Computed values

DFT-r2SCAN gives Mn2NiV3 in #123 a V/N of 12.8 Å³ per atom.
DFT-r2SCAN gives Ga2Ge2Y in #164 a V/N of 21.1 Å³ per atom.
r²SCAN+rVV10 gives Cs4AgI3 in Cmmm a V/N of 55.6 Å³ per atom.
DFT-r2SCAN gives O7Sb3 in #74 a V/N of 13.6 Å³ per atom.
DFT-r2SCAN predicts that K5LaO4 in Immm has a V/N of 21.1 Å³ per atom.
DFT-r2SCAN predicts that CoCrGaRu in #216 has a V/N of 12.6 Å³ per atom.
DFT-r2SCAN predicts that Ni2SbSnTi2 in #160 has a V/N of 17.2 Å³ per atom.
r²SCAN+rVV10 predicts that Ag2CuSbTe4 in I-42m has a V/N of 30.7 Å³ per atom.
DFT-r2SCAN predicts that CuIn3La3Pd2 in #189 has a V/N of 23.9 Å³ per atom.
r²SCAN+rVV10 gives AmNaSe2 in #166 a V/N of 26.2 Å³ per atom.
r²SCAN+rVV10 predicts that Ba2CeS6Zr in #14 has a V/N of 26.6 Å³ per atom.
r²SCAN+rVV10 gives Rb2LiCrS4 in Fddd a V/N of 26.3 Å³ per atom.